gaseous S2, name: disulfur by ωB97X-D3(BJ) → Hirshfeld charge per S atom 0.00 e, Hirshfeld ρ_s per S atom 1